First-principles data

BeSiO3 (Aem2, no. 39) (temperature: 300, grain: 20, mass of: Si, mass: 72.6) was studied in Boltzmann equation in the hybrid HSE06, with Si's mass set to 72.6, where its off-diagonal share of the phonon thermal conductivity at 300 K in an HSE06 BTE calculation with the mass of one atomic species changed equals 0.76 %, its relative contribution of four-phonon processes to the scattering of heat-carrying modes at 300 K, from the HSE06 Boltzmann transport equation with the atomic mass of one element modified equals 6.1 %, its MFP above which phonons carry half of the heat at 300 K (HSE06 Boltzmann transport, mass of one element altered) equals 128.4 nm, its a-axis phonon thermal conductivity κph at T = 300 K from HSE06 Boltzmann transport with one element's mass artificially changed equals 28.22 W/m-K, its κL along b at 300 K (BTE, HSE06, one element's mass modified) equals 32.53 W/m-K and its c-axis κL at 300 K (HSE06, phonon BTE, one element's mass modified) equals 42.24 W/m-K.
Within r²SCAN, Ge3SiO4Se4 (P-4) is found to have a D_calc of 4.20 g/cm^3, an energy above the convex hull of competing phases of 135 meV/atom and an atomisation energy per atom of 4.38 eV per atom.